DFT results

We ran rMS-RPBEl on CaCuBN in P4/nmm, No. 129 and found that its density of states N(E) averaged over approximately EF ± 0.2 eV is 0.265 states/eV per atom.
When MoPt2Au2 in P-3m1, No. 164 (+1% strain applied along the [1-100] axis) is calculated with DFT (r2SCAN) (remark: without LO-TO splitting), the highest-frequency Γ mode without LO–TO splitting is 233 cm-1.